r2SCAN on HSE06 geometries predicts that Hf on Al's site next to Y on Al's site in wurtzite AlN [P63mc] (charge -1, spin 1, about Cs symmetry, nucleus: N with 3 Al at 1.86 to 1.88 Å, 1 Hf at 2.12 Å and 1 Y at 2.97 Å, 2.12 Å from the atom with the most spin) has a quadrupolar coupling constant CQ for nitrogen-14 of -0.92 MHz and an integrated spin magnetization in the atom's Voronoi volume of 0.105 electrons.